{"formula": "rhombohedral BAlP₂", "sg": "R3m, #160", "case": "(112̄0) slab, 8.8 Å thick layer", "xc": "DFT (PBEsol)", "avg. NN distance r_NN [Å]": 2.044, "distance between the top and bottom atomic planes of the slab [Å]": 7.905, "shortest interatomic distance d_min [Å]": 1.933}
{"formula": "cubic BeFeNiSi", "sg": "F4̄3m, #216", "case": "(110) slab, 3.8 Å thick layer", "xc": "DFT (PBEsol)", "remark": "doubtful", "workfunction [eV]": 5.00}